Calculated properties

When Hf$_2$N$_2$Te [P$\bar{3}$m1, trigonal] is calculated with r2SCAN+rVV10, the formation enthalpy is -1.69 eV atom⁻¹. When Pr32RuBi15Sb15Te [Pm-3m] is calculated with r2SCAN+rVV10 (remark: 4f moments left out), the magnetic moment per atom is 0.00 μ_B/atom. When Zr$_4$CN$_3$ [Pm$\bar{3}$m, cubic] is calculated with r2SCAN, the shear modulus μ is 172 GPa and the Young's modulus (Y) is 421 GPa. When GaCl$_2$F [P6$_3$/m, hexagonal] is calculated with r2SCAN, the average electron effective mass is 0.74 m_0. When Y$_{11}$Ni$_{60}$C$_6$ [Im$\bar{3}$m, cubic] is calculated with r2SCAN, the maximum atomic magnetic moment μ$_{max}$ is 0.45 μB, the μ_0M_s is 0.13 T, the magnitude of the spin polarization at the Fermi level is 28 % and the energy of the lowest non-ferromagnetic order relative to the ferromagnetic state is 9 meV per magnetic atom. When a (110) slab of Zn$_{15}$PtHf$_{16}$O$_{48}$ [P1, triclinic] is calculated with r2SCAN (remark: may be polar), the γ$_{surf}$ is 1.50 J m⁻². We ran DD-r2SCANH with spin-orbit coupling on Ba7I2F12 [P-3m1] and found that its difference between the lowest direct and fundamental band gaps (E$_{dir}$ − E$_g$) in DD-r2SCANH is 0.00 eV. We ran B3LYP on SnGeO$_4$ [Cmmm, orthorhombic] and found that its average volume per atom is 10.9 Å³/atom. We ran r2SCAN on Sr$_2$Th$_3$CSb$_3$ [P6$_3$/mcm, hexagonal] and found that its formation enthalpy is -0.94 eV atom⁻¹. We ran r2SCAN, of the electrons alone, at long wavelengths on yttrium orthoniobate [P2/c, monoclinic] and found that its optical refractive index is 2.133 and its birefringence δ is 0.078. When Pr$_3$RhTe$_4$ [R3m, rhombohedral] is calculated with r2SCAN+rVV10, the formation enthalpy is -1.38 eV atom⁻¹. When Cd$_2$As$_2$Te [P222$_1$, orthorhombic] is calculated with DD-RSH-CAM with spin-orbit coupling, the calculated DD-RSH-CAM direct–fundamental gap difference E$_g$,dir − E$_g$ is 0.22 eV. When Gd$_4$GaTe$_3$ [P2/c, monoclinic] is calculated with r2SCAN, the mass density is 7.55 g/cm^3, the ΔE vs. competing phases is 4 meV atom⁻¹, the cohesive energy per atom is 4.60 eV atom⁻¹ and the Fermi-level density of states is 0.34 per eV per atom. We ran r2SCAN on LiMgCd3InO6 [Fdd2] and found that its formation enthalpy is -1.73 eV atom⁻¹. When sodium orthotantalate [Pnma, orthorhombic] is calculated with r2SCAN+rVV10, the mass density is 4.99 g/cm^3 and the cohesive energy per atom is 5.32 eV atom⁻¹. When Tl$_2$Si$_2$Se$_5$ [Cmcm, orthorhombic] is calculated with r2SCAN, the mass density is 5.13 g/cm^3, the ΔE vs. competing phases is 13 meV atom⁻¹ and the cohesive energy per atom is 3.46 eV atom⁻¹. We ran r2SCAN on Ir10Cu2Au16Be12Cd2Al3 [Cm] and found that its average volume per atom is 13.7 Å³/atom. When Ni2Cu2Zn3Sn [P63/mmc] is calculated with HSE06, the formation enthalpy is -0.15 eV atom⁻¹. When Zr$_5$CTe$_3$ [Pmm2, orthorhombic] is calculated with r2SCAN, the average volume per atom is 21.8 Å³/atom. We ran r2SCAN+rVV10 on a (001) slab of RbLaZn$_2$Sb$_2$O [P4/nmm, tetragonal] and found that its work function is 1.63 eV. We ran r2SCAN on Pd2PtGe3 [Pnma] and found that its mass density is 10.66 g/cm^3, its ΔE vs. competing phases is 1 meV atom⁻¹, its cohesive energy per atom is 4.70 eV atom⁻¹ and its Fermi-level density of states is 0.26 per eV per atom. When Ba$_2$Mg$_{14}$Pt$_8$Cu$_{21}$ [R3m, rhombohedral] is calculated with r2SCAN, the magnetic moment per atom is 0.00 μ_B/atom. When Mg$_2$CdTeSe$_2$ [Imm2, orthorhombic] is calculated with r2SCAN+rVV10, the mass density is 4.28 g/cm^3, the ΔE vs. competing phases is 64 meV atom⁻¹ and the cohesive energy per atom is 3.23 eV atom⁻¹. When Ag$_7$MnO$_{12}$ [F$\bar{4}$3m, cubic] is calculated with r2SCAN, the mass density is 6.58 g/cm^3, the ΔE vs. competing phases is 77 meV atom⁻¹, the cohesive energy per atom is 3.21 eV atom⁻¹ and the Fermi-level density of states is 0.45 per eV per atom.